DFT results

formula; system; theory; remark; result
CuPd (110) deposited on corundum-structured Al2O3 (01−12); -; r²SCAN+rVV10; -; vertical distance across the interface 2.11 Å
In(101) on ScN(001) (rock salt structure); -; r²SCAN+rVV10; this method failed its lab check; "ideal work of separation (W_sep) 1.05 J/m^2; min(W_sep, 2γ_metal) 1.03 J/m^2; θc 0 °"
largely disordered Al3Zr on amorphous HfO2 with 7 O/nm² between them; -; r²SCAN with HSE06 band edges; "a learned potential made the glass; doubtful"; Schottky barrier to the valence band 4.572 eV
AlGaN2 (000-1)–TiNi interface; -; r²SCAN with HSE06 band edges; this method failed its lab check; "Schottky barrier to the conduction band 1.55 eV; Schottky barrier to the valence band 2.64 eV"
Pmc2_1 AlGaN2 (010) [wurtzite (10-10)]/R-3c GaF3 (01-12); -; r²SCAN+rVV10; -; "separation work 1.04 J/m^2; closest atomic contact across the interface 1.90 Å; interfacial dipole -2.77 eV"
SrZrO3/Ba0.5Ca0.5Hf0.25Sn0.75O3 interface, coherently strained to (001)-oriented Ba0.5Ca0.5Hf0.25Sn0.75O3; -; a dielectric-dependent hybrid + SOC; -; "valence band offset (SrZrO3 relative to Ba0.5Ca0.5Hf0.25Sn0.75O3) 0.209 eV; calculated band gap Eg of SrZrO3 5.901 eV; calculated band gap Eg of Ba0.5Ca0.5Hf0.25Sn0.75O3 5.078 eV"
B substituting for Si at the interface between CaF2 and the Si(111) substrate; 0.49×10¹⁴ cm⁻²; r2SCAN; "includes band bending; an idealized interface; this method failed its lab check"; dopant-induced potential step at the CaF2/Si interface (positive when CaF2 bands rise relative to Si) 0.26 eV
AlAs (001)–Sn interface; -; r²SCAN with HSE06 band edges; "this method failed a lab check: a barrier's change between two contacts on one III–V crystal; this method failed a lab check: a barrier's change between two nitrides or other such compounds on Si or Ge"; "Schottky barrier to the conduction band 0.70 eV; Schottky barrier to the valence band 1.30 eV"